First-principles data

formula	space group	case	functional	remark	surface formation energy [J/m^2]
rhombohedral ordered In0.25Ga0.75As0.25Sb0.75(11-20)	#160	10.8 Å film	hybrid DFT (HSE06)	doubtful: it includes the strain energy of another functional's geometry	0.4